First-principles data

tetragonal HfRhNiZn (No. 119), Mo incorporated on the Hf sublattice, 1 in 8 by BLYP (remark: doubtful: it includes the strain energy of another functional's geometry) → substitution energy 2.14 eV
antiferrodistortive strontium titanium trioxide, Y incorporated on the Sr sublattice, 1 in 8 by PET-OMat-S (machine-learned potential) → substitution energy -0.74 eV
hexagonal ZrNb₂N₃ (No. 187), S incorporated on the N sublattice (site 1 of 3), 1 in 24 by r2SCAN → substitution energy 2.97 eV
tetragonal MnFe₂Al (No. 139), Cd incorporated on the Mn sublattice, 1 in 8 by PET-OMat-S (machine-learned potential) → substitution energy 2.24 eV